First-principles data

NbSCl [P63mc], temperature: 300
functional: r²SCAN+rVV10
lattice thermal conductivity along the most conductive direction at room temperature (dispersion-corrected r2SCAN): 61.5 W/mK
lattice thermal conductivity along the least conductive direction at room temperature (BTE, r2SCAN): 3.00 W/mK
lattice thermal conductivity anisotropy κ_max/κ_min at room temperature (dispersion-corrected r2SCAN): 20.5
lattice contribution to the thermal conductivity at room temperature (directional average, single isotope per element, r2SCAN + BTE): 43.22 W/mK
mean fractional phonon linewidth ⟨Γ/ω⟩ at room temperature from vdW-corrected r²SCAN: 0.3 %
fractional contribution of intermode tunnelling to κ_ph at room temperature from the phonon Boltzmann equation in r2SCAN: 0.0 %

PtHf2Se4S2 [P3m1], temperature: 300
functional: r²SCAN+D4
lattice thermal conductivity along the most conductive direction at room temperature (dispersion-corrected r2SCAN): 23.8 W/mK
lattice thermal conductivity along the least conductive direction at room temperature (BTE, r2SCAN): 0.57 W/mK
lattice thermal conductivity anisotropy κ_max/κ_min at room temperature (dispersion-corrected r2SCAN): 42.0
lattice contribution to the thermal conductivity at room temperature (directional average, single isotope per element, r2SCAN + BTE): 16.48 W/mK
mean fractional phonon linewidth ⟨Γ/ω⟩ at room temperature from vdW-corrected r²SCAN: 1.9 %
fractional contribution of intermode tunnelling to κ_ph at room temperature from the phonon Boltzmann equation in r2SCAN: 1 %

beta-ZrNI, temperature: 300
functional: r²SCAN+rVV10
lattice thermal conductivity along the most conductive direction at room temperature (dispersion-corrected r2SCAN): 16.1 W/mK
lattice thermal conductivity along the least conductive direction at room temperature (BTE, r2SCAN): 1.87 W/mK
lattice thermal conductivity anisotropy κ_max/κ_min at room temperature (dispersion-corrected r2SCAN): 8.6
lattice contribution to the thermal conductivity at room temperature (directional average, single isotope per element, r2SCAN + BTE): 11.42 W/mK
mean fractional phonon linewidth ⟨Γ/ω⟩ at room temperature from vdW-corrected r²SCAN: 1.3 %
fractional contribution of intermode tunnelling to κ_ph at room temperature from the phonon Boltzmann equation in r2SCAN: 1 %

ScSiTe3 [R-3], temperature: 300
functional: r²SCAN+rVV10
lattice thermal conductivity along the most conductive direction at room temperature (dispersion-corrected r2SCAN): 6.7 W/mK
lattice contribution to the thermal conductivity at room temperature (directional average, single isotope per element, r2SCAN + BTE): 4.99 W/mK
proportion of heat-carrying phonon scattering due to four-phonon interactions in an r2SCAN BTE calculation at room temperature: 6 %
κ-weighted median phonon MFP (r2SCAN, BTE, 300 K): 65.1 nm

ZrIBr [P-3m1], temperature: 300
functional: r²SCAN+rVV10
lattice thermal conductivity along the most conductive direction at room temperature (dispersion-corrected r2SCAN): 15.7 W/mK
lattice thermal conductivity along the least conductive direction at room temperature (BTE, r2SCAN): 1.06 W/mK
lattice thermal conductivity anisotropy κ_max/κ_min at room temperature (dispersion-corrected r2SCAN): 14.8
lattice contribution to the thermal conductivity at room temperature (directional average, single isotope per element, r2SCAN + BTE): 10.98 W/mK
mean fractional phonon linewidth ⟨Γ/ω⟩ at room temperature from vdW-corrected r²SCAN: 0.6 %
fractional contribution of intermode tunnelling to κ_ph at room temperature from the phonon Boltzmann equation in r2SCAN: 0.0 %